Sn₂SbVO₆ (Pmm2), cell parameters taken from Pb₂SbVO₆ by revPBE -> calculated band gap E_g 0.0 eV
PtIn2 (Fm-3m), at 3 GPa by DFT (PBEsol) -> minimum optical phonon frequency ω_min at the Γ point (imaginary modes negative) 146.7 cm⁻¹
Zn₃HgSTe₃ (P3m1), cell parameters taken from Cd₃HgSTe₃ by DFT (PBEsol) -> ⟨d_NN⟩ 2.671 Å, average of the 4 shortest interatomic distances from the Zn site 2.709 Å
aluminum niobate (P2/c) by WC (remark: without LO-TO splitting) -> highest phonon wavenumber at q = 0 (without LO–TO splitting) 835 cm⁻¹
W₂MoReSe₈ (P3m1), pressurized to 4 GPa by PBE+D3(BJ) -> cell length a 3.225 Å, unit cell dimension c 24.58 Å, mass density 9.613 g/cm3, ⟨d_NN⟩ 2.515 Å
Sn₂STe (R3̄m) by PET-OMAD-S (machine-learned potential) -> bulk elastic modulus 52 GPa
PdNiGe (P3m1) by DFT (PBE) -> volume 14 Å^3/atom
HfSnO₄ (R3̄m) by DFT (PBE) -> ΔE_f -2.4 eV/atom
SrCaSi (Pnma), +1% biaxial strain in the (001) plane by DFT (r2SCAN) -> electron effective mass m* 0.28 m_0
Hf₄Co₇Ge₆ (Im3̄m) by DFT (PBE) (remark: doubtful: it includes the strain energy of another functional's geometry) -> ΔE_f -0.6 eV/atom
Li₂FeV₃O₁₀ (Pm) by DFT (r2SCAN) -> largest atomic spin magnetic moment 3.920 μB
YSc₂N₃ (P3̄m1), +0.8% axial strain in the [11̄00] direction by PET-OMAD-S+D3(BJ) (machine-learned potential) -> volume 12 Å^3/atom
RuPtPdNi (Pmmm) by DFT (PBEsol) -> mass density 14.28 g/cm3, ⟨d_NN⟩ 2.663 Å, cell length a 3.764 Å, b 3.770 Å, unit cell dimension c 3.780 Å, average of the 12 shortest interatomic distances from the Ru site 2.667 Å
VFeB₈ (P2/m) by DFT (PBE) -> near-Fermi-level density of states (DOS, window half-width ≈ 0.2 eV) 0.257 states/eV per atom, spin polarisation near the Fermi level -28.67 %, largest atomic spin magnetic moment 0.260 μB
rutile MgF2 (P42/mnm) by DFT (PBEsol) -> static ε_r 5; vs lab value: static permittivity = 5.5
K₂PbClF₆ (Fm3̄m), pressurized to 0.5 GPa by DFT (PBEsol) -> calculated band gap E_g 0.0 eV
GeSnS₂Se₂, 2D form, biaxial in-plane strain ε = -1.2% by PET-OMAD-S (machine-learned potential) (remark: without LO-TO splitting) -> highest phonon wavenumber at q = 0 (without LO–TO splitting) 347 cm⁻¹
NiFe₂ (Fm3̄m) by DFT (PBE) -> minimum optical phonon frequency ω_min at the Γ point (imaginary modes negative) 183.8 cm⁻¹
CuInO2 (R3m) by DFT (r2SCAN) -> near-Fermi-level density of states (DOS, window half-width ≈ 0.2 eV) 0.379 states/eV per atom, average electron speed at the Fermi level 1.835 10⁵ m/s
SnSiTe (P4/nmm), biaxially strained by +2.4% in the (001) plane by rev-vdW-DF2 -> volume 27 Å^3/atom
Cd₄SbB₃O₁₀ (Cm), biaxially strained by -2% in the (010) plane by MACE-MPA-0 (machine-learned potential) -> volume 12 Å^3/atom
lead(II) oxide, 2D form, cell parameters taken from SnO by hybrid DFT (HSE06) -> calculated band gap E_g 4.0 eV
PtPdNi2Si4 (Pm), +1.6% biaxial strain in the (001) plane, other dimensions held by PET-OMat-S (machine-learned potential) -> ΔE vs. the undeformed cell 7.363 meV per atom, mean in-plane normal stress in the tension-positive convention 5.127 GPa
antifluorite potassium telluride, pressurized to 1 GPa by DFT (r2SCAN) -> calculated band gap E_g 2.7 eV
MnFeNi₂ (Pmmm) by optB86b-vdW -> net magnetization 0.0 Bohr magnetons per atom
Si5Ge2Sn3 (R3m), -3% biaxial strain in the (0001) plane by GFN1-xTB (tight binding) -> volume 25 Å^3/atom
YCo5 (P6/mmm), +1.5% biaxial strain in the (0001) plane by PET-OMat-S (machine-learned potential) -> ΔE vs. the undeformed cell 3.810 meV per atom, mean in-plane normal stress in the tension-positive convention 2.836 GPa
Ge₂SSe, 2D form, in-plane uniaxial ε = +2%, ⊥ shortest lattice translation, other dimensions kept constant by DFT (PBEsol) -> minimum optical phonon frequency ω_min at the Γ point (imaginary modes negative) 78.22 cm⁻¹
NaLiAl₂O₄ (Pc), +2% biaxial strain parallel to (100), zero out-of-plane strain by DFT (PBE) -> electron effective mass m* 0.45 m_0
Co₄GeSi₃ (R3), biaxially strained by -1.5% in the (0001) plane by DFT (PBE) -> strain component in the direction normal to (0001) 1.234 %
In₂AlAsSb₂ (Imm2), pressurized to 4.5 GPa by PBE+D4 -> volume 28 Å^3/atom
YScInN3 (C2/m), at 16 GPa by DFT (r2SCAN) -> electron effective mass m* 0.42 m_0